First-principles data

Within HSE, a nearest-neighbor Sb_Sn–Zn_Sn pair in cassiterite (tin dioxide) (charge 0, spin 1/2, about Cs symmetry, nucleus: Sn with 6 O at 2.00 to 2.13 Å, 2.13 Å from the atom with the most spin) (remark: the isotropic part lacks core polarization) is found to have a Fermi contact term of the ¹¹⁹Sn hyperfine interaction of 145 MHz and an anisotropic ¹¹⁹Sn hyperfine coupling constant b (A∥ = a + 2b) of 5.51 MHz.